Simulation summary

HSE predicts that Mg on Si's site next to interstitial Li in α-quartz SiO2 (P3221) (charge +1, spin 1, about C2 symmetry, nucleus: Mg with 4 O at 1.87 to 1.96 Å and 1 Li at 2.58 Å, part of the defect, 1.96 Å from the atom with the most spin) (remark: the ground state is unsure; the isotropic part lacks core polarization) has an isotropic ²⁵Mg hyperfine coupling a of 3.41 MHz and an axial ²⁵Mg hyperfine coupling b (A∥ = a + 2b) of -0.13 MHz.
harmonic transition-state theory on RPBE//rev-vdW-DF2 predicts that the surface reaction WOCl4_ad → WOCl3_ad + Cl_ad on Si-terminated WSi2(112) (tetragonal phase) in the presence of 12.1 coadsorbed O per nm² (slab cell with a surface area of 1.24 nm²) (remark: the surface itself rearranges; the layer rearranges into a higher form than its reference, and a lower one may exist; an adsorbed state may be short-lived; the barrier may be far too high, as the path may not begin at the reactant's lowest pose; may include a further rebuilding of the surface; a lower path, on which other bonds change too, may exist) has a log10 of the backward rate constant in s⁻¹ (300 °C, per site at unit coverages) of 4.8.
RPBE on r2SCAN geometries gives beryllium diffusion by exchange with a vacancy in Al3Ni2 (P-3m1) (on the Ni sublattice, in a pair with one Ni vacancy) (remark: not checked against measurements) a solute-vacancy binding energy (positive if they attract) of 0.04 eV.
PBEsol on rescaled r2SCAN geometries gives F bound to a monovacancy in Nb (Im-3m) (nearest neighbors of F: 5 Nb) (remark: not checked against measurements) a binding energy of interstitial F to the vacancy (positive if they attract, without zero-point energy) of 1.84 eV and a binding energy of interstitial F to the vacancy (positive if they attract, with zero-point energy from r2SCAN) of 1.85 eV.
transition-state theory on HSE06-D3(BJ)//r2SCAN+rVV10 with a ωB97M-V cluster correction gives the reaction N-Ti(NH2)2(NMe2)* + NH3 → N-Ti(NH2)3* + HNMe2 (co-reactant's ligand exchange; following N-H* + Ti(NMe2)4 → N-Ti(NMe2)3* + HNMe2 and then N-Ti(NMe2)3* + NH3 → N-Ti(NH2)(NMe2)2* + HNMe2 and then N-Ti(NH2)(NMe2)2* + NH3 → N-Ti(NH2)2(NMe2)* + HNMe2; the grafted Ti is bonded to one NH of the surface) on β-Si3N4(0001) with 6.0 NH2 and 6.0 NH per nm² (1.50 nm² cell) (remark: r2SCAN+rVV10 missed its lab check on barriers) a log10 of the rate of crossing the barrier in s⁻¹ (from the gas at 1 Torr, per free site, 100 °C) of -5.0, a log10 of the rate of crossing the barrier in s⁻¹ (from the gas at 1 Torr, per free site, 200 °C) of -3.5, a log10 of the rate of crossing the barrier in s⁻¹ (from the gas at 1 Torr, per free site, 300 °C) of -2.5, a log10 of the rate of crossing the barrier in s⁻¹ (from the gas at 1 Torr, per free site, 400 °C) of -1.7, a log10 of the rate constant of crossing the barrier in s⁻¹ (from the adsorbed state, 100 °C) of 0.3 and a log10 of the rate constant of crossing the barrier in s⁻¹ (from the adsorbed state, 200 °C) of 3.0.
binary-encounter-Bethe (BEB) theory on G0W0 levels//ωB97X-D3(BJ) predicts that gaseous c-C3F6O (name: hexafluoropropylene oxide) (remark: not checked against measurements) has an electron energy at the peak of the ionization cross section of 118 eV.
DD-PBE0 on HSE06 geometries predicts that a titanium interstitial (Ti_i) in diamond-cubic Ge (Fd-3m) (at the measured lattice, charge +1, spin 3/2, about Td symmetry, nucleus: Ti with 10 Ge at 2.57 to 2.88 Å, part of the defect and with the most spin) (remark: not checked against measurements) has a quadrupole coupling eQVzz/h of ⁴⁷Ti of 0.00 MHz.
PBE0-D3(BJ)/SMD//B3LYP-D4 gives the aqueous reaction with reactants H2O2 and SiF(OH)(OSiH3)2 and products SiF(OH)(OOH)(OSiH3) and SiH3(OH) (1 molar in pure water, molecules treated as undissociated, explicit solvent omitted) (remark: checked against only a few measurements) a Gibbs energy of reaction at 25 °C of 36.8 kJ/mol.